intermetallic CoPdAg<sub>2</sub>In in No. 156 | HSE06 hybrid DFT | magnetic moment 0.43 Bohr magnetons per atom
In<sub>4</sub>AlSb<sub>5</sub> (indium aluminum antimonide) in No. 82 | SevenNet-0 (machine-learned potential) | formation enthalpy -0.13 eV per atom